Simulation summary

crystal	theory	remark	ΔH_diss(298 K) of the bond [kJ mol⁻¹]
the gas-phase reaction RuF → Ru + F	ωB97M(2)//PBE0-D3(BJ)	not checked against measurements; spin-orbit coupling is treated only roughly	406.7